Li₄H₈O₄Br₃Cl (Pm) / GGA-PBEsol / mean electronic dielectric constant ε_∞: 2.985 / n_avg (long-wavelength limit, mean over directions): 1.728
ordered KMg₀.₅Zn₀.₅F₃ (Fm-3m) / PBE+D3(BJ) / mean electronic dielectric constant ε_∞: 2.185 / n_avg (long-wavelength limit, mean over directions): 1.478 / n_e − n_o: 0.000
LiNbO3-type ZnSnO3 (R3c) / GGA-PBEsol (remark: doubtful) / mean electronic dielectric constant ε_∞: 4.902 / n_avg (long-wavelength limit, mean over directions): 2.214
SnHfGeSiO₈ (Pm) / GGA-PBEsol / mean electronic dielectric constant ε_∞: 4.402 / n_avg (long-wavelength limit, mean over directions): 2.098